| Formula | Space group | System | Theory | Mean NN distance [Å] | Geometric slab thickness excluding atomic radii [Å] | Closest atom–atom distance [Å] |
|---|---|---|---|---|---|---|
| ordered PtGe0.5Si0.5 | #31 | (100) facet, 5.4 Å slab | DFT (PBEsol) | 2.406 | 3.792 | 2.365 |
| ZrTaC2 | #166 | (11-20) facet, 8.0 Å slab | DFT (PBEsol) | 2.165 | 6.338 | 2.063 |